First-principles data

Si(001)-(2×1) slab with the remaining surface sites passivated by hydrogen, band of the umbrella of GeH3 bonded to Si (2 modes per cell) at the reacting site after the step Ge2H6(g) → GeH3* + GeH3* (at the two atoms of one dimer (bare Si and bare Si)), lateral cell size 2.4 nm² by r2SCAN+rVV10 (remark: not checked against measurements; this method's intensities are noisy on Si and Ge, and weak ones by twofold or more; the product may have lower forms) => surface-normal component of the infrared intensity per cell 160 km/mol
α-cristobalite SiO2(101) with 4.9 single silanols per nm², band of the O-H stretch of OH bonded to Hf (the 3rd highest in wavenumber of 3 such; one mode per cell) at the reacting site before the step Hf-O-H* + HfCl4 → Hf-O-HfCl3* + HCl (earlier: HfCl4 binds at O-H and loses Cl as HCl, then H2O replaces the grafted group's Cl with OH, releasing HCl (three times)), 1.6 nm² cell by r2SCAN+rVV10 (remark: not checked against measurements) => surface-normal component of the infrared intensity per cell 20 km/mol